{"formula": "LiVI₄", "sg": "P1̄", "xc": "r²SCAN+U+rVV10", "conduction-band effective mass at 22° from [11̄0] [m₀]": 2.3, "conduction-band effective mass at 16° from [011̄] [m₀]": 5.0, "conduction-band effective mass at 22° from [111] [m₀]": 7.7}
{"formula": "PdSe₈Cl₂", "sg": "Pbca", "xc": "r²SCAN+rVV10", "electron effective mass m_e* along the b direction [m₀]": 0.97, "m_e* along c [m₀]": 1.1, "electron effective mass along [100] [m₀]": 3.0}
{"formula": "AgNi₂F₆", "sg": "P4₂/mnm", "xc": "r²SCAN+U", "in-plane (ab) electron effective mass [m₀]": 1.4}
{"formula": "barium monoferrite (BaFe2S4)", "sg": "I4/m", "xc": "r2SCAN", "in-plane (ab) electron effective mass [m₀]": 3.0, "m_e* along c [m₀]": 3.0}
{"formula": "rubidium neodymium tetraphosphate", "sg": "P2₁/c", "xc": "r2SCAN", "electron effective mass at 10° from the normal to the ab plane [m₀]": 0.57, "electron effective mass m_e* along the b direction [m₀]": 0.60, "effective electron mass at 10° to the a direction [m₀]": 0.63}
{"formula": "C₁₅H₉I₂N", "sg": "P1̄", "xc": "r²SCAN+rVV10", "conduction-band effective mass at 8° from [11̄0] [m₀]": 3.5, "conduction-band effective mass at 20° from [110] [m₀]": 7.2, "electron effective mass at 8° from the normal to the ab plane [m₀]": 26}
{"formula": "Fe₂CrBr₈", "sg": "Cm", "xc": "r²SCAN+U+rVV10", "electron effective mass m_e* along the b direction [m₀]": 36, "m_e* along c [m₀]": 48}
{"formula": "K₃Nd₂YSe₆", "sg": "C2/m", "xc": "r²SCAN+rVV10", "electron effective mass m_e* along the b direction [m₀]": 0.48, "electron effective mass along [100] [m₀]": 0.48, "electron effective mass perpendicular to the ab plane [m₀]": 0.73}
{"formula": "K₃Ca₂SbO₆", "sg": "C2/m", "xc": "r2SCAN", "electron effective mass along [100] [m₀]": 0.44, "electron effective mass m_e* along the b direction [m₀]": 0.47, "electron effective mass perpendicular to the ab plane [m₀]": 0.49}
{"formula": "Tl3U2NpTe6", "sg": "C2/m", "xc": "r²SCAN+rVV10", "electron effective mass m_e* along the b direction [m₀]": 0.23, "electron effective mass along [100] [m₀]": 0.24}
{"formula": "C₁₈H₁₃FO₂", "sg": "P2₁", "xc": "r²SCAN+rVV10", "electron effective mass along a direction 11° from [001] [m₀]": 13, "electron effective mass m_e* along the b direction [m₀]": 16, "effective mass of electrons at an angle of 11° to the normal of the (100) plane [m₀]": 47}
{"formula": "C₈H₁₆N₂O₂", "sg": "P2₁/c", "xc": "r²SCAN+rVV10", "electron effective mass along a direction 8° from [001] [m₀]": 5.2, "effective mass of electrons at an angle of 8° to the normal of the (100) plane [m₀]": 8.1, "electron effective mass m_e* along the b direction [m₀]": 11}
{"formula": "CsRbTeSe", "sg": "P3m1", "xc": "r²SCAN+rVV10", "in-plane (ab) electron effective mass [m₀]": 1.6, "m_e* along c [m₀]": 0.13}
{"formula": "PtSnSe", "sg": "Pca2₁", "xc": "r2SCAN", "m_e* along c [m₀]": 0.14, "electron effective mass along [100] [m₀]": 0.18, "electron effective mass m_e* along the b direction [m₀]": 0.24}
{"formula": "Sr₄MnRe₂O₁₂", "sg": "R3̄m", "xc": "r²SCAN+U", "in-plane (ab) electron effective mass [m₀]": 1.6, "m_e* along c [m₀]": 4.5}
{"formula": "Hg₃BeS₄", "sg": "I4̄2m", "xc": "r2SCAN", "in-plane (ab) electron effective mass [m₀]": 0.11, "m_e* along c [m₀]": 0.14}
{"formula": "Tc(SO₄)₂", "sg": "C2/c", "xc": "r²SCAN+rVV10", "electron effective mass along [100] [m₀]": 18}
{"formula": "LiCdPaS₄", "sg": "Imma", "xc": "r2SCAN", "electron effective mass m_e* along the b direction [m₀]": 3.2, "electron effective mass along [100] [m₀]": 15}
{"formula": "C₇H₈N₂O₂", "sg": "P1̄", "xc": "r²SCAN+rVV10", "electron effective mass along [100] [m₀]": 2.9, "conduction-band effective mass at 7° from [111] [m₀]": 12}
{"formula": "CdCoTeO₆", "sg": "P3̄1c", "xc": "r²SCAN+U", "in-plane (ab) electron effective mass [m₀]": 4.3}
{"formula": "gallium sesquiselenide", "sg": "I4₁md", "xc": "r²SCAN+rVV10", "in-plane (ab) electron effective mass [m₀]": 0.44, "m_e* along c [m₀]": 0.49}
{"formula": "Cs2TlTaO4", "sg": "Imm2", "xc": "r2SCAN", "electron effective mass along [100] [m₀]": 0.60, "electron effective mass m_e* along the b direction [m₀]": 1.1, "m_e* along c [m₀]": 3.0}
{"formula": "K3Bi2PuSe6", "sg": "C2/m", "xc": "r²SCAN+rVV10", "effective electron mass at 3° to the a direction [m₀]": 10, "electron effective mass m_e* along the b direction [m₀]": 27}
{"formula": "terbium scandate", "sg": "Pnma", "xc": "r2SCAN", "electron effective mass m_e* along the b direction [m₀]": 1.7, "electron effective mass along [100] [m₀]": 3.1, "m_e* along c [m₀]": 5.0}